DFT results

PtPd2NiSi4 (P4mm), -1.2% biaxial strain in the (001) plane by MACE-MPA-0 (machine-learned potential) => total energy per atom referenced to zero strain 3.303 meV atom⁻¹, mean in-plane stress σ∥ (positive = tensile) -3.261 GPa
Mn2O5Sb2 (P-3m1, No. 164) by LDA (remark: doubtful) => N(E) within ~0.2 eV of EF 0.112 states/eV per atom, DOS spin polarization near EF 73.83 %
cubic F6MnZr by MACE-MPA-0 (machine-learned potential) => bulk modulus B0 82 GPa
antifluorite Mg2Pb, (001) biaxial strain, ε∥ = +1.5%, ε⊥ = 0 by LDA (remark: doubtful: the k-mesh, or the interpolation on it, may be too coarse) => N(E) within ~0.2 eV of EF 0.132 states/eV per atom
GeNiPdSi (P4mm, No. 99) by r²SCAN => N(E) within ~0.2 eV of EF 0.277 states/eV per atom
HfMoSi (Pnma, No. 62) by r²SCAN => N(E) within ~0.4 eV of EF 0.399 states/eV per atom
AlBN2 (P3m1) by GW (G₀W₀@PBE) => calculated energy gap 5.4 eV
SSb3ScTe5 (R3m, No. 160) by PBE+D3(BJ) => formation energy per atom -0.4 eV atom⁻¹
AsPb2Pd3 (R-3m, No. 166) by AM05 => N(E) within ~0.2 eV of EF 0.346 states/eV per atom
AgAlCu2 (R3m, No. 160) by GGA-PBEsol => ρ 7.885 g cm⁻³, mean nearest-neighbor separation 2.570 angstrom, cell length a 2.748 angstrom, unit-cell parameter c 25.30 angstrom, average Ag-site bond length (12 nearest neighbors) 2.749 angstrom
Ge3Sn (P-6m2, No. 187), -2% (0001) biaxial strain by r²SCAN => strain perpendicular to the (0001) plane 0.741 %
alumotantite (AlO4Ta), +1% (010) biaxial strain by GGA-PBEsol => maximum distance from Ta to its first-shell neighbors 2.075 angstrom, strain perpendicular to the (010) plane -0.785 %
C7Si6Sn (R3m, No. 160), uniaxially strained by -3% along [1-100] by GGA-PBEsol => calculated smallest direct gap 2.147 eV
Hf2CSi (R-3m), at 4 GPa by optB88-vdW => N(E) within ~0.2 eV of EF 0.340 states/eV per atom
Ge7Si6Sn (R3m, No. 160) by PET-MAD-S 1.6 (machine-learned potential) => Voigt–Reuss–Hill shear modulus 42.53 GPa, isotropic Young's modulus in the Voigt–Reuss–Hill (VRH) scheme 107.0 GPa, elastic stiffness constant C11 135.1 GPa, elastic stiffness constant C12 45.61 GPa, elastic stiffness constant C13 37.61 GPa, elastic stiffness constant C33 149.3 GPa
YRu2P2 (I4/mmm), -1% uniaxial strain along [001] by r²SCAN => cell length a 4.040 angstrom, unit-cell parameter c 9.475 angstrom, ρ 7.581 g cm⁻³, mean nearest-neighbor separation 2.490 angstrom, min. Ru–1NN distance 2.339 angstrom, maximum distance from Ru to its first-shell neighbors 2.339 angstrom